DFT results

| Crystal | Symmetry | Method | Volume [Å³/atom] |
|---|---|---|---|
| Ti4GaAlN2 | P-6m2 | PET-OMAD-S (machine-learned potential) | 12.8 |
| monoclinic intermetallic Zr₂Nb₉ | C2/m | r²SCAN | 18.8 |
| triclinic Pb₄Cd₂O₄BrCl₃ | P1 | r2SCAN+rVV10 | 21.8 |
| Cu4ZnHgSn2Se4Te4 | Amm2 | PBEsol | 26.1 |